Simulation summary

At the r2SCAN meta-GGA level, SmRu2B2 (Fddd, no. 70) shows an electrical resistivity along the a axis at 300 K of 120 μΩ·cm, a ρb(300 K) of 40 μΩ·cm and a resistivity ρc at T = 300 K of 44 μΩ·cm.
According to r2SCAN meta-GGA, YBO2Se (Cmc21, no. 36) has an ε(0) of 9.4.
At the HSE06+SOC level, hole-type charge carriers in AlWO4 (C2/m, no. 12) (remark: The holes are so heavy that they may hop rather than move in bands, which the calculation assumes) shows a thermopower S with 1e+18 carriers/cm³ at 600 K of 836 uV/K, a thermopower S with 1e+19 carriers/cm³ at 600 K of 637 uV/K, a thermopower S with 1e+20 carriers/cm³ at 600 K of 439 uV/K and a thermopower S with 1e+21 carriers/cm³ at 600 K of 236 uV/K.
At the r2SCAN meta-GGA level, distrontium cuprate (Immm, no. 71) (T = 600 K) shows a wavenumber below which vibrational modes carry 50% of the heat current of 76 1/cm and a wavenumber below which vibrational modes carry 90% of the heat current of 230 1/cm.
At the r2SCAN meta-GGA level, La3CuO2S3 (Pnma, no. 62) shows a clamped-ion dielectric permittivity ε(∞) of 6.82, an ionic dielectric constant of 14.5, an index of refraction of 2.61, a Δn of 0.060, a normal-incidence reflectance below the band gap of 0.199 and an electronic contribution to the polarizability of 27.4 Å³ per formula unit.
At the r2SCAN meta-GGA level, Sr2ScIrO6 (C2/m, no. 12) shows a density of states at the Fermi level with spin-orbit coupling of 0.29 per eV per atom.
According to r2SCAN meta-GGA, A15 Nb3Ir has a phonon energy at 50% accumulation of the 77 K electrical resistivity of 17 meV.
At the r2SCAN and r2SCAN+rVV10 level, Bi3AsS6 (Cmc21, no. 36) (remark: signs depend on the cell's orientation) shows an electro-optic coefficient r33 of 21.4 pm/V, an electro-optic coefficient r13 of -7.44 pm/V, an electro-optic coefficient r42 of -3.50 pm/V, an electro-optic coefficient r51 of -2.84 pm/V and an electro-optic coefficient r23 of -0.16 pm/V.
At the HSE06+SOC level, free carriers (electrons) in CdI2-type platinum(IV) oxide shows a thermopower S with 1e+18 carriers/cm³ at 600 K of -744 uV/K, a thermopower S with 1e+19 carriers/cm³ at 600 K of -546 uV/K, a thermopower S with 1e+20 carriers/cm³ at 600 K of -350 uV/K and a thermopower S with 1e+21 carriers/cm³ at 600 K of -170 uV/K.
At the r2SCAN+rVV10 level, BiSbTe3 (R3m, no. 160) (T = 600 K) shows a κL,a of 0.97 W m⁻¹ K⁻¹ and a κph ∥ b of 0.97 W m⁻¹ K⁻¹.
At the r2SCAN+rVV10 level, VSb3Se8 (R-3m, no. 166) (T = 600 K) shows a frequency below which phonons contribute 50% of κL in 100 nm grains of 45 1/cm and a frequency below which phonons contribute 90% of κL in 100 nm grains of 95 1/cm.
According to r2SCAN+SOC, free carriers (electrons) in tetragonal palladium monoxide (P42/mmc, no. 131) (remark: The undoped crystal's own electrons and holes change the coefficient by 10 μV/K or more up to 10²¹ per cm³ at 300 K, up to 10²¹ at 600 K and up to 10²¹ at 900 K, and the second set's often at heavier doping and lower temperature too. Those values, of which some even have their sign reversed, hang on the overlap, and on giving electrons and holes the same relaxation time. r2SCAN can close a real gap) has a thermopower S with 1e+18 carriers/cm³ at 300 K of 17 uV/K, a thermopower S with 1e+19 carriers/cm³ at 300 K of 17 uV/K, a thermopower S with 1e+20 carriers/cm³ at 300 K of 11 uV/K and a thermopower S with 1e+21 carriers/cm³ at 300 K of -29 uV/K.